{"compound": "SrAgO2", "space_group": "P4/mmm", "method": "PBEsol", "bulk modulus [GPa]": 106}
{"compound": "cubic barium hexafluorostannate", "space_group": "#225", "method": "revTPSS", "ΔE_f [eV atom⁻¹]": -3.06}
{"compound": "RuCoNiAl3", "space_group": "P4mm", "method": "LDA", "density of states within about 0.2 eV of the Fermi energy [states/eV per atom]": 0.397}
{"compound": "ZnO2", "space_group": "Pa-3", "system": "-0.5% biaxial strain in the (110) plane", "method": "DD-r²SCANH", "theoretical E_g^dir [eV]": 5.907}
{"compound": "trigonal CuYSe2", "space_group": "#156", "method": "LDA", "remark": "without LO-TO splitting", "highest-frequency Γ mode without LO–TO splitting [cm⁻¹]": 231}
{"compound": "Sn2In2Te5", "space_group": "Cm", "method": "PBEsol", "cell volume per atom [Å³/atom]": 30.9}
{"compound": "W3Rh5", "space_group": "Amm2", "system": "at 4.5 GPa", "method": "HSE06", "cell volume per atom [Å³/atom]": 14.0}
{"compound": "AlIn3S2Se4", "space_group": "Cm", "method": "DD-r²SCANH+SOC", "theoretical E_g^dir [eV]": 2.978}
{"compound": "monoclinic In2CaS3O", "space_group": "#8", "method": "HSE06", "theoretical E_g [eV]": 2.56}
{"compound": "tetragonal HfBaN2", "space_group": "#122", "method": "HSE06", "cell volume per atom [Å³/atom]": 19.1}
{"compound": "orthorhombic iridium monoboride", "space_group": "#62", "method": "r2SCAN", "remark": "doubtful: it includes the strain energy of another functional's geometry", "ΔE_f [eV atom⁻¹]": -0.24}
{"compound": "rhombohedral NbHf2CN", "space_group": "#160", "method": "HISS", "density of states within about 0.2 eV of the Fermi energy [states/eV per atom]": 0.168}
{"compound": "trigonal GaInPAs", "space_group": "#156", "system": "-1.6% biaxial strain in the (10-10) plane", "method": "r2SCAN", "lowest Γ-point phonon frequency excluding acoustic modes (imaginary reported as negative) [cm⁻¹]": 33.81}
{"compound": "orthorhombic ordered In0.8Al0.2P", "space_group": "#44", "method": "PET-MAD-S 1.6 (machine-learned potential)", "Debye characteristic temperature from elastic data [K]": 316.0}
{"compound": "VNi5", "space_group": "C2/m", "system": "+1% uniaxial strain along [001]", "method": "optB86b-vdW", "density of states within about 0.2 eV of the Fermi energy [states/eV per atom]": 1.037}
{"compound": "orthorhombic HgCaSrF6", "space_group": "#44", "method": "SevenNet-0 (machine-learned potential)", "ω_max(Γ) of the simulation cell [cm⁻¹]": 353.9, "ΔH_mix relative to Ca2HgF6 (Immm) and Sr2HgF6 (Immm) [meV atom⁻¹]": 5.056}